Q: What does LAK on r²SCAN geometries give for an In atom (bonded to 6 O; 2.63 Å from the defect) at interstitial H (charge -1; as a hydroxyl; nearest metals Zn at 2.2 Å, In at 2.4 Å, In at 2.6 Å, Zn at 2.7 Å and Zn at 2.8 Å) in a-In–Ga–Zn–O with cation ratio In:Ga:Zn = 2:1:3 (remark: such values missed their lab check, which had only other elements; a learned potential made the glass; it may ionize in a larger cell; metals trap two of the electrons, and in HSE06 such forms are almost never as stable as charge +1)?
A: The ¹¹⁵In quadrupolar coupling constant C_Q is -214 MHz.

Task: estimate the LAK on r²SCAN geometries result for an In atom (bonded to 5 O at 2.02 to 2.55 Å) in a-In–Ga–Zn–O with cation ratio In:Ga:Zn = 5:1:6 (defect-free, quenched sample 6) (remark: such values missed their lab check, which had only other elements; a learned potential made the glass).
Answer: ¹¹⁵In quadrupolar coupling constant C_Q -411 MHz

Task: estimate the LAK on r²SCAN geometries result for an In atom (bonded to 5 O; 3.66 Å from the defect) at an O vacancy (charge +2; the missing O was bonded to 1 In and 2 Ga; nearest metals Ga at 1.9 Å, In at 2.2 Å, Ga at 2.3 Å, Ga at 3.2 Å and Ga at 3.3 Å) in amorphous In-Ga oxide (In:Ga = 1:5) (remark: such values missed their lab check, which had only other elements; a learned potential made the glass).
Answer: ¹¹⁵In quadrupolar coupling constant C_Q 211 MHz

Q: What does HSE06 on r²SCAN geometries give for an In atom (bonded to 5 O and 1 H; to 6 O without the defect; 2.27 Å from the defect) at an O vacancy holding one H (charge -1; as H on metal; the missing O was bonded to 2 In and 1 Ga; nearest metals Ga at 1.9 Å, In at 2.2 Å, In at 2.3 Å, In at 3.0 Å and In at 3.6 Å) in amorphous In-Ga oxide (In:Ga = 2:1) (remark: such values missed their lab check, which had only other elements; a learned potential made the glass; it may ionize in a larger cell; metals trap two of the electrons, and in HSE06 such forms are almost never as stable as charge +1; includes a lasting rearrangement of the glass)?
A: The ¹¹⁵In quadrupolar coupling constant C_Q is 246 MHz.